Relaxed structures from a DFT study of Ga on Mg's site in MgZn3Se4 (P-43m)

They can include metastable forms and reference structures, such as a clean host or a free molecule. Learned potentials proposed many of the starting structures, and made any amorphous part.

A periodic cell (GaMg5Se24Zn18, charge +1), relaxed in r2SCAN:
48
Lattice="-5.7376 -5.7376 5.7376 -5.7376 5.7376 5.7376 -5.7376 0 -11.4751" pbc="T T T"
Se -7.239 1.484 -7.19
Zn -8.612 -2.879 -5.79
Mg -5.763 0.001 -5.717
Zn -8.627 2.874 -5.696
Se -10.072 -4.333 -4.338
Se -7.239 -1.506 -4.285
Se -10.017 1.451 -4.277
Zn -11.52 -2.885 -2.87
Zn -2.887 -0.057 -2.876
Zn -8.612 -0.028 -2.873
Zn -5.744 2.843 -2.868
Zn -11.436 2.876 -2.887
Se -7.233 -4.287 -1.508
Se -10.014 -1.513 -1.494
Se -4.309 -1.465 -1.468
Se -12.934 1.486 -1.507
Se -7.224 1.454 -1.478
Se -10.027 4.278 -1.461
Zn -8.614 -2.904 -0.009
Mg -11.464 -0.003 -0.035
Mg -5.773 -0.002 0.021
Zn -8.617 2.853 -0.011
Se -1.421 -1.403 1.399
Se -7.207 4.277 1.442
Se -9.999 -4.29 1.487
Se -12.927 -1.472 1.451
Se -7.216 -1.515 1.48
Se -10.008 1.453 1.458
Se -4.299 1.485 1.491
Zn -11.485 2.845 2.848
Zn -5.709 -2.888 2.853
Zn -14.346 -0.058 2.856
Zn -8.623 -0.032 2.855
Zn -2.878 0.039 2.865
Zn -5.798 2.875 2.869
Se -4.266 -1.464 4.241
Se -7.161 -4.33 4.321
Se -9.997 -1.506 4.27
Se -7.218 1.449 4.258
Ga -5.748 -5.73 5.729
Mg -11.472 0.002 5.701
Mg -5.75 -0.01 5.728
Zn -8.612 2.877 5.673
Zn -8.622 -2.881 5.773
Se -7.23 -1.467 7.217
Se -9.992 1.483 7.172
Zn -8.614 0.038 8.594
Se -10.074 -1.403 10.058

A periodic cell (GaMg5Se24Zn18, charge -1), relaxed in r2SCAN:
48
Lattice="-5.7376 -5.7376 5.7376 -5.7376 5.7376 5.7376 -5.7376 0 -11.4751" pbc="T T T"
Se -7.195 -1.486 -9.884
Zn -8.565 0.019 -8.556
Se -9.976 -1.443 -7.178
Se -7.166 1.494 -7.176
Zn -8.688 -2.946 -5.659
Mg -11.467 0.002 -5.726
Mg -5.733 -0.01 -5.724
Zn -8.555 2.881 -5.696
Se -10.138 -4.386 -4.39
Se -7.229 -1.477 -4.275
Se -9.993 1.479 -4.252
Se -12.912 -1.443 -4.228
Zn -11.394 -2.943 -2.935
Zn -5.766 -2.863 -2.866
Zn -8.603 -0.007 -2.866
Zn -14.306 0.022 -2.84
Zn -2.811 0.031 -2.827
Zn -11.444 2.866 -2.81
Se -7.237 -4.259 -1.478
Se -10.009 -1.473 -1.478
Se -4.3 -1.471 -1.471
Se -7.191 1.477 -1.481
Se -9.973 4.294 -1.453
Se -15.634 -1.466 -1.445
Se -12.931 1.487 -1.426
Zn -8.616 -2.863 -0.001
Mg -11.47 -0.006 0.006
Mg -5.722 0.025 -0.004
Zn -8.594 2.87 -0.011
Se -7.205 -1.443 1.442
Se -7.187 4.266 1.434
Se -9.997 -4.272 1.481
Se -12.929 -1.435 1.513
Se -10.003 1.481 1.474
Se -4.233 1.469 1.471
Zn -14.43 0.093 2.797
Zn -11.455 -2.851 2.868
Zn -5.713 -2.794 2.877
Zn -8.601 -0.008 2.87
Zn -5.667 2.885 2.878
Se -7.192 -4.112 4.279
Se -10.02 -1.436 4.285
Se -7.196 1.449 4.266
Ga -6.671 4.823 4.819
Mg -11.493 0.037 5.733
Zn -8.589 -2.798 5.771
Zn -8.593 2.878 5.788
Se -10.015 1.475 7.229

A periodic cell (GaMg5Se24Zn18, charge -3), relaxed in r2SCAN:
48
Lattice="-5.7376 -5.7376 5.7376 -5.7376 5.7376 5.7376 -5.7376 0 -11.4751" pbc="T T T"
Zn -8.559 -0.119 -8.646
Se -7.259 1.428 -7.241
Zn -9.323 -3.747 -6.088
Mg -5.723 0.061 -5.774
Zn -8.671 2.838 -5.79
Ga -11.41 -4.938 -5.713
Mg -11.426 -0.072 -5.702
Se -7.05 -1.308 -4.206
Se -9.974 1.433 -4.235
Zn -11.818 -3.778 -3.622
Se -9.37 -3.605 -3.631
Zn -2.983 -0.047 -2.964
Zn -11.521 2.834 -2.913
Zn -5.781 -2.761 -2.799
Zn -14.329 -0.152 -2.804
Zn -8.529 -0.038 -2.788
Se -12.942 1.413 -1.494
Se -10.01 4.271 -1.49
Se -4.215 -1.474 -1.392
Se -7.163 1.562 -1.446
Se -7.062 -4.254 -1.291
Se -9.978 -1.299 -1.332
Zn -8.58 -2.742 -0.045
Mg -5.71 0.051 -0.02
Zn -8.629 2.9 0.002
Mg -11.468 0.08 0.071
Se -10.002 -4.188 1.397
Se -12.991 -1.446 1.452
Se -7.171 -1.39 1.462
Se -4.228 1.457 1.453
Se -10.018 1.561 1.54
Se -7.199 4.231 1.5
Zn -11.488 -2.821 2.808
Zn -8.605 0.04 2.848
Zn -5.744 -2.855 2.854
Zn -14.309 0.072 2.921
Zn -5.682 2.803 2.915
Se -7.402 -4.205 4.04
Se -10.035 -1.418 4.231
Se -4.265 -1.521 4.25
Se -7.185 1.413 4.293
Se -4.38 4.253 4.329
Zn -8.612 -2.852 5.672
Mg -11.409 -0.022 5.847
Zn -8.535 2.813 5.815
Se -7.123 4.255 7.115
Se -7.218 -1.533 7.173
Se -9.955 1.43 7.281

A periodic cell (GaMg5Se24Zn18, charge -2, atomic moments summing to 0.5 μB), relaxed in r2SCAN:
48
Lattice="-5.7376 -5.7376 5.7376 -5.7376 5.7376 5.7376 -5.7376 0 -11.4751" pbc="T T T"
Se -7.283 1.428 -7.244
Zn -9.217 -3.593 -5.996
Mg -5.73 0.053 -5.769
Zn -8.672 2.89 -5.78
Ga -11.366 -5.069 -5.668
Mg -11.431 -0.066 -5.705
Se -9.979 1.446 -4.258
Se -7.088 -1.348 -4.248
Se -9.366 -3.637 -3.601
Zn -11.759 -3.605 -3.503
Zn -2.973 -0.046 -2.964
Zn -11.503 2.859 -2.924
Zn -5.787 -2.766 -2.815
Zn -14.322 -0.147 -2.83
Zn -8.536 -0.049 -2.81
Se -12.958 1.421 -1.507
Se -7.172 1.536 -1.461
Se -10.01 4.263 -1.482
Se -4.239 -1.46 -1.411
Se -10.006 -1.319 -1.366
Se -7.056 -4.263 -1.297
Zn -8.595 -2.755 -0.065
Mg -5.724 0.047 -0.011
Zn -8.624 2.867 -0.001
Mg -11.459 0.082 0.061
Se -9.997 -4.204 1.392
Se -12.973 -1.447 1.45
Se -7.19 -1.408 1.457
Se -10.012 1.545 1.546
Se -4.247 1.459 1.477
Se -7.206 4.236 1.478
Zn -11.485 -2.853 2.804
Zn -5.779 -2.873 2.82
Zn -2.85 -0.129 2.842
Zn -8.597 0.031 2.864
Zn -5.715 2.845 2.903
Zn -14.267 0.021 2.958
Se -7.363 -4.254 4.082
Se -10.034 -1.441 4.224
Se -4.295 -1.556 4.251
Se -7.179 1.433 4.305
Se -4.381 4.302 4.323
Zn -8.645 -2.879 5.651
Mg -11.393 -0.028 5.839
Zn -8.555 2.86 5.782
Se -7.224 -1.56 7.149
Se -7.118 4.305 7.111
Se -9.937 1.443 7.265

A periodic cell (GaMg5Se24Zn18, atomic moments summing to 0.7 μB), relaxed in r2SCAN:
48
Lattice="-5.7376 -5.7376 5.7376 -5.7376 5.7376 5.7376 -5.7376 0 -11.4751" pbc="T T T"
Se -7.214 1.452 -7.225
Mg -5.744 -0.003 -5.755
Zn -8.605 -2.871 -5.748
Zn -8.607 2.845 -5.743
Se -7.205 -1.467 -4.281
Se -10.013 1.458 -4.276
Se -9.984 -4.249 -4.246
Zn -11.484 -2.871 -2.867
Zn -8.615 -0.016 -2.877
Zn -2.895 -0.017 -2.889
Zn -11.478 2.85 -2.872
Zn -5.745 2.857 -2.879
Se -7.209 -4.272 -1.469
Se -10.02 -1.465 -1.466
Se -4.285 -1.478 -1.476
Se -12.956 1.456 -1.476
Se -7.218 1.463 -1.485
Se -10.014 4.261 -1.476
Zn -8.615 -2.875 -0.01
Mg -11.486 0.001 0.002
Mg -5.752 -0.001 -0.018
Zn -8.616 2.854 -0.011
Se -10.023 -4.273 1.448
Se -12.95 -1.48 1.458
Se -7.213 -1.468 1.453
Se -10.013 1.463 1.465
Se -4.28 1.453 1.456
Se -7.22 4.259 1.458
Zn -5.747 -2.873 2.854
Zn -14.338 -0.016 2.869
Zn -8.619 -0.018 2.861
Zn -2.884 -0.016 2.859
Zn -5.754 2.849 2.853
Zn -11.485 2.858 2.857
Se -7.252 -4.249 4.231
Se -4.263 4.231 4.245
Se -10.031 -1.466 4.265
Se -4.285 -1.478 4.268
Se -7.222 1.459 4.258
Ga -5.746 -5.727 5.726
Zn -8.631 -2.871 5.733
Mg -11.491 -0.001 5.74
Mg -5.749 0.001 5.728
Zn -8.627 2.85 5.725
Se -7.208 -1.479 7.19
Se -10.017 1.454 7.208
Se -7.23 4.234 7.21
Zn -8.609 -0.018 8.595

A periodic cell (GaMg11Se48Zn36, charge +1), relaxed in r2SCAN:
96
Lattice="5.7376 11.4751 5.7376 5.7376 5.7376 -11.4751 -5.7376 11.4751 -5.7376" pbc="T T T"
Zn 0.056 14.348 -14.332
Se 1.471 15.755 -12.93
Mg -0.004 11.477 -11.473
Zn 2.875 14.348 -11.464
Zn -2.854 14.359 -11.489
Mg -0.004 17.215 -11.454
Zn 2.857 20.073 -11.478
Zn 2.866 8.622 -11.42
Se 4.272 10.03 -10.006
Se 1.464 12.951 -10.01
Se -1.475 15.744 -9.998
Se 4.264 15.76 -10.006
Se 1.463 18.686 -10.005
Se 4.268 21.472 -10.014
Zn 2.871 5.792 -8.594
Zn -0.016 8.621 -8.589
Zn 5.688 8.619 -8.605
Zn -2.857 11.53 -8.604
Zn 2.862 11.493 -8.601
Zn 0.012 14.358 -8.607
Zn 5.723 14.351 -8.616
Zn 2.859 17.218 -8.606
Zn 8.601 17.176 -8.609
Zn 5.729 20.078 -8.601
Zn 2.873 22.951 -8.621
Se 4.274 7.215 -7.193
Se 1.477 10.006 -7.213
Se 7.197 9.986 -7.23
Se -1.455 12.952 -7.201
Se 4.274 12.95 -7.208
Se 1.467 15.755 -7.196
Se 7.198 15.755 -7.204
Se 4.257 18.691 -7.198
Se 1.471 21.494 -7.217
Se 7.22 21.462 -7.191
Se 4.285 24.44 -7.233
Se 10.068 18.629 -7.142
Zn -2.866 14.357 -5.787
Zn 8.608 14.353 -5.784
Mg 0.001 5.739 -5.741
Zn -2.858 8.611 -5.68
Zn 2.868 8.621 -5.726
Mg 0.021 11.477 -5.741
Mg 5.751 11.482 -5.746
Zn 2.868 14.345 -5.743
Mg -0.008 17.22 -5.724
Mg 5.721 17.223 -5.733
Zn 2.851 20.088 -5.738
Se 1.466 7.213 -4.273
Se -1.455 10.018 -4.266
Se 4.28 10.017 -4.271
Se -4.329 12.89 -4.33
Se 1.471 12.949 -4.275
Se 7.235 12.972 -4.286
Se -1.492 15.724 -4.278
Se 4.258 15.757 -4.266
Se 10.075 15.815 -4.327
Se 7.195 18.694 -4.259
Se 1.451 18.71 -4.239
Se 4.241 21.496 -4.249
Zn 0.052 2.883 -2.868
Zn -2.854 5.725 -2.852
Zn 2.874 5.755 -2.875
Zn 0.012 8.611 -2.863
Zn 5.732 8.607 -2.869
Zn -2.862 11.435 -2.862
Zn 2.869 11.48 -2.879
Zn -0.003 14.335 -2.881
Zn 5.736 14.351 -2.885
Zn 2.854 17.213 -2.863
Zn -0.047 20.092 -2.865
Se 1.469 4.292 -1.466
Se -1.472 7.222 -1.473
Se 4.267 7.213 -1.463
Se 1.469 10.023 -1.474
Se -1.486 12.938 -1.486
Se 4.276 12.954 -1.48
Se 1.461 15.734 -1.469
Se 7.225 15.759 -1.496
Se -1.473 18.672 -1.474
Se 4.24 18.702 -1.452
Se 1.411 21.553 -1.399
Ga 0.002 0.01 0.003
Mg 0.001 5.769 0.001
Zn 2.858 8.614 -0.014
Mg 0.002 11.486 0.002
Mg 5.742 11.486 -0.015
Zn 2.873 14.341 -0.007
Mg 0.001 17.203 0.002
Se 1.472 7.225 1.472
Se 4.27 10.018 1.461
Se 1.487 12.946 1.488
Se 7.215 12.957 1.459
Se 4.283 15.724 1.484
Se 1.477 18.672 1.478
Zn 2.852 5.729 2.853

A periodic cell (GaMg11Se48Zn36, atomic moments summing to 0.7 μB), relaxed in r2SCAN:
96
Lattice="5.7376 11.4751 5.7376 5.7376 5.7376 -11.4751 -5.7376 11.4751 -5.7376" pbc="T T T"
Se 1.467 15.744 -12.947
Zn 2.855 8.619 -11.476
Mg -0.001 11.478 -11.469
Mg 5.739 11.476 -11.472
Zn 2.864 14.343 -11.476
Mg 0.001 17.213 -11.472
Zn 2.866 20.083 -11.472
Se 4.268 10.004 -10.006
Se 1.469 12.945 -10.004
Se -1.47 15.743 -10.004
Se 4.267 15.741 -10.008
Se 1.469 18.683 -10.004
Se 4.267 21.484 -10.007
Zn 5.736 8.621 -8.59
Zn 2.867 11.471 -8.609
Zn -0.003 14.338 -8.606
Zn 5.733 14.342 -8.605
Zn 2.869 17.208 -8.61
Zn 8.598 17.212 -8.612
Zn 5.731 20.082 -8.607
Zn 2.866 22.945 -8.608
Zn 8.605 22.947 -8.606
Zn 5.733 25.806 -8.594
Se 4.27 7.204 -7.208
Se 1.469 10.005 -7.207
Se 7.208 10.019 -7.194
Se -1.472 12.941 -7.203
Se 4.267 12.941 -7.206
Se 1.471 15.739 -7.211
Se 7.208 15.743 -7.207
Se 4.27 18.677 -7.208
Se 1.469 21.479 -7.206
Se 7.195 21.49 -7.209
Se 4.26 24.41 -7.196
Mg 0.006 5.738 -5.737
Zn 2.868 8.602 -5.74
Ga -5.732 11.478 -5.733
Mg 0.001 11.475 -5.735
Mg 5.731 11.477 -5.728
Zn 2.869 14.342 -5.738
Zn 8.596 14.334 -5.737
Zn -2.854 14.358 -5.738
Mg 0.008 17.215 -5.744
Mg 5.739 17.212 -5.735
Zn 2.872 20.078 -5.742
Se 1.47 7.208 -4.268
Se -1.472 10.006 -4.27
Se 4.264 10.002 -4.266
Se 1.47 12.945 -4.268
Se 7.199 12.941 -4.262
Se 4.269 15.742 -4.267
Se -1.457 15.757 -4.266
Se 1.476 18.678 -4.277
Se 7.21 18.683 -4.271
Se 4.275 21.474 -4.272
Se -4.241 12.978 -4.239
Se 9.983 15.723 -4.243
Zn -0.001 2.882 -2.883
Zn 2.864 5.732 -2.869
Zn -0.001 8.605 -2.873
Zn 5.736 8.603 -2.867
Zn -2.857 11.471 -2.856
Zn 2.864 11.47 -2.868
Zn 0.003 14.345 -2.871
Zn 5.733 14.34 -2.864
Zn -2.868 17.211 -2.867
Zn 2.866 17.207 -2.87
Zn 8.595 17.21 -2.861
Zn 0.001 20.07 -2.879
Zn 5.74 20.076 -2.87
Zn 2.876 22.947 -2.879
Se 1.467 4.266 -1.467
Se -1.469 7.207 -1.468
Se 4.267 7.203 -1.47
Se 1.467 10.004 -1.47
Se 4.266 12.94 -1.466
Se -1.46 12.95 -1.459
Se 1.467 15.746 -1.469
Se 7.203 15.737 -1.462
Se -1.468 18.684 -1.467
Se 4.279 18.671 -1.474
Se 1.495 21.459 -1.493
Zn 2.869 8.605 -0.004
Mg 0.002 11.472 0.003
Mg 5.738 11.474 0.003
Zn 2.867 14.345 -0.006
Zn 8.603 14.339 0.005
Mg 0.002 17.216 0.004
Zn 2.881 20.068 -0.004
Se 1.47 7.21 1.471
Se 4.267 10.006 1.473
Se 7.203 12.943 1.474
Se 1.463 12.951 1.464
Se 4.264 15.753 1.459
Se 1.471 18.687 1.472
Se 4.248 12.974 4.247

A periodic cell (GaMg5Se24Zn18, charge +1), relaxed in HSE06:
48
Lattice="-5.7376 -5.7376 5.7376 -5.7376 5.7376 5.7376 -5.7376 0 -11.4751" pbc="T T T"
Se -7.232 1.479 -7.189
Zn -8.609 -2.876 -5.788
Mg -5.761 -0.004 -5.717
Zn -8.62 2.874 -5.697
Se -10.081 -4.336 -4.345
Se -7.237 -1.5 -4.285
Se -10.021 1.45 -4.282
Zn -11.52 -2.879 -2.868
Zn -2.887 -0.053 -2.878
Zn -8.613 -0.025 -2.872
Zn -5.746 2.844 -2.866
Zn -11.437 2.877 -2.885
Se -7.227 -4.293 -1.502
Se -10.017 -1.508 -1.491
Se -4.305 -1.467 -1.47
Se -7.221 1.449 -1.471
Se -12.932 1.481 -1.502
Se -10.028 4.28 -1.462
Zn -8.615 -2.903 -0.011
Mg -11.465 -0.008 -0.033
Mg -5.771 -0.009 0.018
Ga -0.009 0.001 -0.008
Zn -8.617 2.855 -0.01
Se -1.419 -1.397 1.395
Se -7.206 4.279 1.445
Se -10.004 -4.291 1.483
Se -12.928 -1.468 1.452
Se -7.218 -1.511 1.475
Se -10.011 1.45 1.454
Se -4.301 1.48 1.483
Zn -11.487 2.845 2.846
Zn -5.712 -2.88 2.852
Zn -14.346 -0.054 2.858
Zn -8.62 -0.026 2.854
Zn -2.88 0.04 2.867
Zn -5.796 2.875 2.865
Se -4.267 -1.466 4.245
Se -7.152 -4.338 4.329
Se -9.997 -1.501 4.267
Se -7.213 1.452 4.263
Mg -11.472 -0.005 5.701
Mg -5.75 -0.015 5.729
Zn -8.615 2.875 5.677
Zn -8.624 -2.876 5.769
Se -7.228 -1.467 7.215
Se -10.001 1.479 7.171
Zn -8.614 0.04 8.59
Se -10.077 -1.4 10.06

A periodic cell (GaMg5Se24Zn18, charge -1), relaxed in HSE06:
48
Lattice="-5.7376 -5.7376 5.7376 -5.7376 5.7376 5.7376 -5.7376 0 -11.4751" pbc="T T T"
Se -7.199 -1.473 -9.888
Zn -8.573 0.027 -8.552
Se -9.981 -1.444 -7.171
Se -7.148 1.489 -7.182
Zn -8.695 -2.947 -5.65
Mg -11.469 0.004 -5.73
Mg -5.731 -0.015 -5.729
Zn -8.552 2.874 -5.705
Se -10.161 -4.414 -4.41
Se -7.219 -1.475 -4.282
Se -9.999 1.477 -4.257
Se -12.907 -1.441 -4.236
Zn -11.385 -2.938 -2.941
Zn -5.757 -2.858 -2.867
Zn -8.601 -0.009 -2.867
Zn -14.304 0.026 -2.84
Zn -2.824 0.04 -2.833
Zn -11.451 2.869 -2.814
Se -7.223 -4.265 -1.478
Se -10.014 -1.462 -1.467
Se -4.284 -1.471 -1.465
Se -7.199 1.473 -1.467
Se -9.976 4.293 -1.458
Se -15.637 -1.46 -1.441
Se -12.932 1.487 -1.415
Zn -8.608 -2.857 -0.005
Mg -11.475 -0.007 0.01
Mg -5.72 0.018 -0.012
Zn -8.592 2.883 -0.001
Se -7.201 -1.432 1.44
Se -10.011 -4.262 1.467
Se -12.931 -1.44 1.507
Se -10.005 1.476 1.467
Se -4.233 1.456 1.452
Se -7.178 4.268 1.459
Zn -14.428 0.092 2.793
Zn -11.462 -2.85 2.878
Zn -5.711 -2.795 2.875
Zn -8.597 0.003 2.875
Zn -5.658 2.874 2.879
Se -7.184 -4.123 4.278
Se -10.022 -1.428 4.288
Se -7.194 1.464 4.277
Ga -6.665 4.826 4.827
Mg -11.496 0.029 5.738
Zn -8.586 -2.802 5.766
Zn -8.602 2.873 5.799
Se -10.028 1.457 7.231

A periodic cell (GaMg5Se24Zn18, net moment 1 μB), relaxed in HSE06:
48
Lattice="-5.7376 -5.7376 5.7376 -5.7376 5.7376 5.7376 -5.7376 0 -11.4751" pbc="T T T"
Se -7.204 1.449 -7.219
Zn -8.608 -2.868 -5.751
Mg -5.744 -0.01 -5.752
Zn -8.608 2.847 -5.747
Se -7.207 -1.467 -4.284
Se -10.017 1.455 -4.28
Se -9.982 -4.251 -4.242
Zn -11.487 -2.866 -2.87
Zn -8.616 -0.012 -2.878
Zn -2.897 -0.012 -2.896
Zn -11.484 2.848 -2.874
Zn -5.748 2.866 -2.879
Se -7.205 -4.267 -1.464
Se -10.025 -1.462 -1.468
Se -4.278 -1.476 -1.472
Se -12.949 1.45 -1.462
Se -7.215 1.464 -1.48
Se -10.024 4.259 -1.481
Zn -8.617 -2.866 -0.01
Mg -11.485 -0.007 0.004
Mg -5.752 -0.009 -0.022
Zn -8.617 2.862 -0.012
Se -10.03 -4.268 1.444
Se -4.285 1.448 1.442
Se -12.957 -1.476 1.452
Se -7.209 -1.464 1.452
Se -10.018 1.464 1.458
Se -7.213 4.258 1.461
Zn -5.745 -2.869 2.851
Zn -14.338 -0.012 2.876
Zn -8.619 -0.012 2.858
Zn -2.888 -0.006 2.863
Zn -5.748 2.846 2.851
Zn -11.484 2.865 2.859
Se -7.252 -4.251 4.225
Se -4.255 4.237 4.236
Se -10.029 -1.465 4.267
Se -4.29 -1.469 4.268
Se -7.216 1.454 4.26
Ga -5.746 -5.731 5.725
Zn -8.627 -2.867 5.731
Mg -11.493 -0.009 5.734
Mg -5.747 -0.001 5.728
Zn -8.624 2.847 5.726
Se -7.207 -1.471 7.186
Se -10.028 1.449 7.197
Se -7.237 4.24 7.216
Zn -8.606 -0.006 8.59

A periodic cell (GaMg5Se24Zn18, charge -3), relaxed in HSE06:
48
Lattice="-5.7376 -5.7376 5.7376 -5.7376 5.7376 5.7376 -5.7376 0 -11.4751" pbc="T T T"
Zn -8.552 -0.134 -8.648
Se -10.001 -1.514 -7.204
Se -7.271 1.408 -7.217
Zn -9.293 -3.74 -6.081
Mg -5.728 0.046 -5.767
Zn -8.681 2.85 -5.788
Ga -11.416 -4.901 -5.714
Mg -11.424 -0.061 -5.702
Se -7.079 -1.331 -4.224
Se -9.97 1.429 -4.235
Zn -11.825 -3.766 -3.589
Se -9.371 -3.579 -3.622
Zn -2.993 -0.05 -2.97
Zn -11.519 2.838 -2.924
Zn -5.791 -2.757 -2.798
Zn -14.328 -0.161 -2.795
Zn -8.531 -0.043 -2.79
Se -12.919 1.394 -1.496
Se -10.015 4.276 -1.493
Se -4.211 -1.48 -1.384
Se -9.999 -1.319 -1.365
Se -7.159 1.561 -1.443
Se -7.075 -4.258 -1.301
Zn -8.579 -2.732 -0.059
Mg -5.707 0.051 -0.028
Zn -8.63 2.898 -0.001
Mg -11.454 0.065 0.07
Se -10 -4.186 1.376
Se -12.985 -1.444 1.446
Se -7.158 -1.384 1.457
Se -4.223 1.442 1.451
Se -10.024 1.564 1.543
Se -7.195 4.228 1.502
Zn -11.486 -2.828 2.805
Zn -8.606 0.034 2.849
Zn -5.734 -2.848 2.858
Zn -14.316 0.075 2.909
Zn -5.673 2.802 2.918
Se -7.406 -4.203 4.034
Se -10.045 -1.417 4.237
Se -7.186 1.416 4.294
Se -4.398 4.274 4.35
Zn -8.612 -2.851 5.681
Mg -11.416 -0.021 5.847
Zn -8.534 2.811 5.828
Se -7.096 4.273 7.095
Se -7.201 -1.525 7.168
Se -9.959 1.416 7.29

A periodic cell (GaMg5Se24Zn18, charge -2, net moment 1 μB), relaxed in HSE06:
48
Lattice="-5.7376 -5.7376 5.7376 -5.7376 5.7376 5.7376 -5.7376 0 -11.4751" pbc="T T T"
Se -7.281 1.41 -7.231
Zn -9.191 -3.583 -5.993
Mg -5.736 0.038 -5.762
Zn -8.679 2.881 -5.779
Ga -11.365 -5.05 -5.666
Mg -11.425 -0.054 -5.704
Se -7.11 -1.366 -4.261
Se -9.981 1.441 -4.246
Se -9.36 -3.618 -3.594
Zn -11.757 -3.594 -3.48
Zn -2.982 -0.045 -2.973
Zn -11.509 2.87 -2.93
Zn -5.792 -2.763 -2.819
Zn -14.318 -0.149 -2.823
Zn -8.538 -0.058 -2.81
Se -12.935 1.406 -1.502
Se -7.171 1.538 -1.46
Se -10.021 4.266 -1.481
Se -4.23 -1.465 -1.403
Se -10.024 -1.336 -1.394
Se -7.073 -4.26 -1.309
Zn -8.598 -2.742 -0.072
Mg -5.72 0.051 -0.02
Zn -8.624 2.874 -0.003
Mg -11.444 0.068 0.059
Se -10.003 -4.198 1.375
Se -12.972 -1.446 1.436
Se -7.176 -1.397 1.452
Se -4.244 1.447 1.475
Se -10.018 1.551 1.54
Se -7.196 4.235 1.486
Zn -5.779 -2.876 2.822
Zn -11.486 -2.85 2.803
Zn -2.85 -0.137 2.847
Zn -14.276 0.018 2.95
Zn -8.604 0.03 2.86
Zn -5.707 2.837 2.913
Se -7.358 -4.27 4.087
Se -10.041 -1.437 4.236
Se -4.305 -1.556 4.266
Se -7.179 1.422 4.304
Se -4.391 4.317 4.341
Zn -8.643 -2.886 5.653
Mg -11.404 -0.022 5.837
Zn -8.542 2.858 5.789
Se -7.212 -1.553 7.139
Se -7.103 4.332 7.096
Se -9.939 1.435 7.265

A periodic cell (GaMg5Se24Zn18, charge +1), relaxed in DD-RSH-CAM:
48
Lattice="-5.7376 -5.7376 5.7376 -5.7376 5.7376 5.7376 -5.7376 0 -11.4751" pbc="T T T"
Se -7.229 1.475 -7.18
Zn -8.612 -2.877 -5.791
Mg -5.763 -0.004 -5.718
Zn -8.627 2.876 -5.696
Se -10.082 -4.342 -4.349
Se -7.232 -1.498 -4.291
Se -10.027 1.442 -4.287
Zn -11.52 -2.883 -2.87
Zn -2.887 -0.053 -2.876
Zn -8.612 -0.025 -2.873
Zn -5.744 2.845 -2.867
Zn -11.436 2.878 -2.887
Se -7.223 -4.296 -1.498
Se -10.021 -1.505 -1.488
Se -4.316 -1.457 -1.462
Se -7.214 1.445 -1.467
Se -12.924 1.477 -1.497
Se -10.033 4.286 -1.454
Zn -8.614 -2.902 -0.009
Mg -11.464 -0.008 -0.035
Mg -5.773 -0.007 0.021
Ga -0.01 0.003 -0.009
Zn -8.617 2.855 -0.011
Se -12.921 -1.464 1.444
Se -1.415 -1.395 1.393
Se -10.018 1.443 1.448
Se -7.201 4.285 1.436
Se -10.009 -4.299 1.476
Se -7.209 -1.507 1.474
Se -4.309 1.476 1.48
Zn -11.485 2.847 2.848
Zn -5.709 -2.886 2.853
Zn -14.346 -0.054 2.856
Zn -8.623 -0.029 2.855
Zn -2.878 0.042 2.865
Zn -5.798 2.877 2.869
Se -4.273 -1.457 4.247
Se -7.151 -4.339 4.331
Se -10.003 -1.498 4.276
Se -7.208 1.44 4.268
Mg -11.472 -0.003 5.701
Mg -5.75 -0.015 5.728
Zn -8.612 2.879 5.673
Zn -8.623 -2.879 5.772
Se -7.224 -1.459 7.211
Se -10.002 1.474 7.161
Zn -8.614 0.041 8.594
Se -10.08 -1.395 10.064

A periodic cell (GaMg5Se24Zn18, charge -1), relaxed in DD-RSH-CAM:
48
Lattice="-5.7376 -5.7376 5.7376 -5.7376 5.7376 5.7376 -5.7376 0 -11.4751" pbc="T T T"
Se -7.193 -1.467 -9.893
Zn -8.572 0.035 -8.553
Se -9.98 -1.436 -7.166
Se -7.141 1.487 -7.173
Zn -8.698 -2.95 -5.65
Mg -11.468 -0.001 -5.73
Mg -5.73 -0.015 -5.728
Zn -8.553 2.875 -5.7
Se -10.175 -4.427 -4.423
Se -7.215 -1.471 -4.291
Se -10.005 1.469 -4.264
Se -12.902 -1.433 -4.235
Zn -11.385 -2.941 -2.943
Zn -5.759 -2.859 -2.869
Zn -8.601 -0.009 -2.868
Zn -14.306 0.035 -2.84
Zn -2.822 0.034 -2.831
Zn -11.447 2.87 -2.815
Se -7.22 -4.273 -1.475
Se -10.022 -1.458 -1.462
Se -4.298 -1.464 -1.459
Se -7.195 1.467 -1.464
Se -9.98 4.301 -1.451
Se -15.641 -1.453 -1.434
Se -12.924 1.485 -1.409
Zn -8.609 -2.86 -0.005
Mg -11.475 -0.007 0.01
Mg -5.724 0.019 -0.011
Zn -8.593 2.882 -0.001
Se -7.194 -1.43 1.433
Se -4.243 1.452 1.447
Se -7.171 4.275 1.446
Se -10.014 -4.273 1.465
Se -12.923 -1.432 1.504
Se -10.01 1.469 1.462
Zn -14.432 0.094 2.79
Zn -11.46 -2.853 2.879
Zn -5.707 -2.794 2.874
Zn -8.596 0.001 2.876
Zn -5.665 2.877 2.881
Se -7.177 -4.129 4.285
Se -10.028 -1.425 4.295
Se -7.186 1.452 4.285
Ga -6.655 4.834 4.837
Mg -11.496 0.03 5.734
Zn -8.587 -2.801 5.77
Zn -8.6 2.876 5.79
Se -10.033 1.454 7.22
